DFT results

We ran LDA on ordered Sn0.5Si0.5C (P3m1) and found that its electron effective mass m* is 0.38 m0.
We ran rVV10 on GeO2Pb (P4/nmm) and found that its electron effective mass m* is 0.36 m0.
We ran r2SCAN on Al2O6PbTi (P4/mmm) (remark: doubtful) and found that its electron effective mass m* is 1.23 m0.
When lead hafnate (Pbam) (under uniaxial strain of -0.5% in the [010] direction) is calculated with PBE, the electron effective mass m* is 0.34 m0.